An ordered alloy with Ge on 1 of 8 In sites in InP in F-43m (neutral In7GeP8 cell of symmetry F-43m) was studied in DFT-PBEsol, where its mean a-axis lattice parameter in terms of the host cell equals 5.854 Å.
In2O3 (Ia-3) with P on 3.12% of the In sites (9.5×10²⁰ cm⁻³) (periodic array of neutral dopants, site beside 6 O, at the undoped r2SCAN lattice, site symmetry 2) was studied in DFT-r2SCAN (remark: not checked against measurements), where its mean bond distance between the phosphorus atom and its first neighbours equals 1.999 Å, its length of the shortest bond to phosphorus equals 1.556 Å, its maximum nearest-neighbor (NN) distance d_max of P equals 2.853 Å, its shift of P away from its nominal lattice site equals 0.47 Å, its average distance from the original host atom to its nearest neighbors before substitution equals 2.189 Å and its average relative change in lattice parameter for an unconstrained cell equals 0.177 %.
Ruthenium substituting for scandium in cubic scandium(III) oxide (Wyckoff site 8a, coordination number 6 with O ligands, mean distance 2.12 Å, optimal growth conditions for this dopant, elemental-referenced chemical potentials 0 eV (Ru) and -6.96 eV (Sc)) was studied in r²SCAN with HSE06 band edges (remark: not checked against measurements), where its formation energy at the VBM for charge state +2 equals -4.08 eV, its formation energy at the VBM for charge state +1 equals -2.12 eV, its formation energy at the VBM for charge state 0 equals 0.79 eV, its formation energy at the VBM for charge state -1 equals 4.48 eV, its formation energy at the VBM for charge state -2 equals 9.97 eV and its formation energy at the VBM for charge state -3 equals 15.30 eV.
the gas-phase ion-pair formation e⁻ + SiF(OMe)3 → Si(OMe)3⁺ + F⁻ + e⁻ was studied in CCSD(T)//ωB97X-D3(BJ) (remark: not checked against measurements), where its thermochemical threshold at 0 K equals 9.80 eV.
Within HSE06 on r²SCAN geometries, an O atom (bonded to 3 Ga at 1.82 to 2.03 Å) in amorphous Ga-Zn oxide (Ga:Zn = 2:1) (defect-free, quenched sample 3) (remark: such values missed their lab check; a learned potential made the glass; the sign means little, as η is near 1) is found to have a ¹⁷O quadrupolar coupling constant C_Q of 3.91 MHz.
Within ωB97M-V with measured sublimation enthalpies, the reaction Rh(MeCp)(chd)(g) + 15/2 H2(g) → Rh(s) + C6H6(g) + 6 CH4(g) (chd: 1,3-cyclohexadiene) (remark: this method missed its lab check) is found to have a reaction enthalpy at 298 K of -6.63 eV.
N on O's site next to Zr on Hf's site in HfO2 in Pca21 (charge 0, spin 1/2, on the O site with 3 Hf at a mean 2.10 Å, about C1 symmetry, nucleus: O with 1 Zr at 2.04 Å and 2 Hf at 2.13 to 2.16 Å, 2.68 Å from the atom with the most spin) was studied in PBEsol on HSE06 geometries (remark: the electron may be partly the host's own), where its isotropic ¹⁷O HFCC equals -10.9 MHz, its axial component of the ¹⁷O hyperfine tensor, (A∥ − A_iso)/2 equals -9.07 MHz, its CQ(¹⁷O) equals 1.54 MHz and its spin density integrated over the atom's Voronoi cell equals 0.057 electrons.
Within RPBE, a N3≡Ga• dangling bond near the SiO2/Al0.25Ga0.75N polar-face interfaces (0.6 Å into the Al0.25Ga0.75N from interface 1, the metal face, (0001), of Al0.25Ga0.75N against SiO2, total charge 0, reaction: among the atoms of Ga-H + H2O, a step that breaks Ga-H, Ga-O and O-H and forms Al-O, Ga-O and H-H) (remark: one path at one site in one model; a more direct path may be much lower; may include a change elsewhere in the stack; not checked against measurements) is found to have a transition state (TS) energy with the non-interacting neutral passivated defect and H2O gas molecule as the reference of 0.52 eV.